When a Zn atom (bonded to 4 O; 3.14 Å from the defect) at an O vacancy holding one H (charge -1; as H on metal; the missing O was bonded to 2 In and 2 Zn; nearest metals In at 1.7 Å, Zn at 1.8 Å, In at 2.1 Å, Zn at 2.3 Å and Ga at 3.4 Å) in InGaZnO4 in a low-density amorphous state at 5.24 g/cm³ is calculated with HSE06 on r²SCAN geometries (remark: such values missed their lab check; a learned potential made the glass; it may ionize in a larger cell; metals trap two of the electrons, and in HSE06 such forms are almost never as stable as charge +1), the electric quadrupole interaction constant C_Q(⁶⁷Zn) is -24.9 MHz.